Computed values

Within r²SCAN+rVV10, WC(11$\bar{2}$0) deposited on MoSe$_2$(0001) (remark: this method failed a lab check: work of separation) is found to have a separation work of 1.21 J/m^2.

monolayer HfS$_2$ stacked on monolayer In2Se3-up was studied in HSE06 with r²SCAN's spin-orbit shift, where its calculated band gap of In$_2$Se$_3$-up equals 1.504 eV and its calculated band gap of HfS$_2$ equals 2.007 eV.

Within r²SCAN+rVV10 with dielectric-dependent hybrid r²SCAN band edges, the cubic ZnS(110)/ZnGeP$_2$(110) heterojunction (remark: not checked against measurements) is found to have a VBM of ZnS relative to ZnGeP$_2$ of -1.51 eV and a CBM of ZnS relative to ZnGeP$_2$ of 0.57 eV.

Mo0.25W0.75Se2 on HfS2 was studied in r²SCAN+rVV10 with HSE06 band edges, where its CBM of Mo$_{0.25}$W$_{0.75}$Se$_2$ relative to HfS$_2$ equals 1.228 eV.